{"formula": "Al5As3Se3", "sg": "Pmm2", "xc": "GGA-PBEsol", "volume [A^3/atom]": 23.9}
{"formula": "YPt2Ge2", "sg": "P4/nmm", "xc": "GGA-PBEsol", "volume [A^3/atom]": 18.1}
{"formula": "In4NP2As", "sg": "Pm", "case": "(100) in-plane biaxial strain of -3%", "xc": "GFN1-xTB (tight binding)", "volume [A^3/atom]": 23.4}
{"formula": "Y2Ir6B", "sg": "Fm-3m", "case": "-1% biaxial strain in the (001) plane", "xc": "HSE", "volume [A^3/atom]": 14.9}
{"formula": "Co2AlSn2", "sg": "P-3m1", "xc": "r²SCAN", "volume [A^3/atom]": 15.8}
{"formula": "In3Ga4SbAs6", "sg": "Cm", "case": "(001) in-plane biaxial strain of -1%", "xc": "GGA-PBEsol", "volume [A^3/atom]": 25.5}
{"formula": "SrMgCu2As2", "sg": "P-3m1", "xc": "r²SCAN", "volume [A^3/atom]": 19.1}
{"formula": "ScCu5Au4", "sg": "C2/m", "xc": "SevenNet-0 (machine-learned potential)", "volume [A^3/atom]": 15.3}